{"compound": "clean C54-TiSi2(001) slab", "system": "F atom (bonded to Mo) of intact adsorbed MoF6, coverage 0.64 per nm²", "method": "r²SCAN+rVV10", "remark": "the thin slab distorts; the surface is metastable, as it has a lower form; partly dissociated, with a bond stretched by over 18%; at best metastable, as a reacted form is lower; a bond of the surface opens", "bond length F-Mo [Å]": 1.86, "height above the adsorbate-free surface's top heavy atom [Å]": 3.5}
{"compound": "amorphous indium gallium zinc oxide with an atomic ratio of In:Ga:Zn = 1:1:2", "system": "O atom (bonded to 1 In, 1 Ga and 1 Zn; 3.76 Å from the defect) at interstitial H (charge -1; as a hydroxyl; nearest metals Zn at 2.3 Å, Zn at 2.4 Å, In at 2.5 Å, Zn at 2.8 Å and Zn at 3.1 Å)", "method": "DFT (r2SCAN)", "remark": "such values missed their lab check; a learned potential made the glass; metals trap two of the electrons, and in HSE06 such forms are almost never as stable as charge +1", "quadrupole coupling C_Q of ¹⁷O [MHz]": 3.64, "field-gradient asymmetry η": 0.58}
{"compound": "uncovered (111) face of CoSi2 with a terminal silicon–cobalt–silicon trilayer", "system": "surface Si atom (bonded to 3 Co and 3 Si, and to C of the adsorbate; 0.6 Å above the adsorbate-free surface's top heavy atom) beside intact adsorbed acetone, coverage 0.91 per nm²", "method": "r²SCAN+rVV10", "remark": "a bond of the surface opens", "shortest bond length Si-Co [Å]": 2.36, "longest bond length Si-Co [Å]": 2.39, "shortest bond length Si-Si [Å]": 2.38, "longest bond length Si-Si [Å]": 2.46, "bond length Si-C (to the adsorbate) [Å]": 1.95}
{"compound": "gaseous ZrCpBr3⁻", "system": "doublet, anion of: tribromo(cyclopentadienyl)zirconium", "method": "ωB97X-D3(BJ)", "smallest Br-Zr-Cp angle [degrees]": 111, "largest Br-Zr-Cp angle [degrees]": 125}
{"compound": "Ta(HCl)(NH2)Cl2(ads) on nitrogen-terminated ε-TaN(10-11)", "method": "r²SCAN+rVV10//rev-vdW-DF2", "remark": "the same calculation in rev-vdW-DF2 missed its lab check; some starts fell apart, so it may be short-lived", "formation energy (against Ta(s), HCl(g), NH3(g) and H2(g)) [eV]": -5.88}
{"compound": "zircon-type hafnium(IV) silicate", "system": "V_O, charge -3, spin 1/2, about Cs symmetry, nucleus: Hf with 8 O at 2.09 to 2.38 Å, 5.79 Å from the atom with the most spin", "method": "DD-PBE0 on HSE06 geometries", "remark": "hardly checked against measurements for such a metal; the state is in doubt; the orbital term is left out, and may be large; the isotropic part lacks core polarization", "isotropic ¹⁷⁷Hf hyperfine coupling a [MHz]": -5.28, "axial ¹⁷⁷Hf hyperfine coupling b (A∥ = a + 2b) [MHz]": -0.30}
{"compound": "Ru at the Σ5 (310)[001] symmetric tilt grain boundary in bcc Mo", "system": "one solute atom per 0.78 nm²", "method": "DFT-PBEsol", "remark": "the same calculation in r2SCAN missed its lab check", "segregation energy from a substitutional site in bulk Mo (negative if bound) (most stable site) [eV]": -0.66}
{"compound": "borophosphosilicate glass (BPSG) with 3 B and 2 P atoms per 14 Si atoms (Si28B6P4O75 cell)", "system": "reaction B-O + HCl → B-Cl + H-O of one molecule with one B-O bond, at one 1.37 Å bond picked for a low transition state, with the attacked B bonded to 3 O, and the leaving O to 1 B and 1 Si at an angle of 127° to the bond", "method": "rev-vdW-DF2 on r²SCAN+rVV10 geometries", "remark": "barely checked against measurements; the glass is a bond-switching model; probably about 0.2 eV too low, to judge by coupled cluster on molecules; the attacked bond doesn't fully break", "transition-state energy (relative to the free gas and the empty glass) [eV]": 0.77, "activation barrier (from the molecule's lowest state beside the bond) [eV]": 0.93}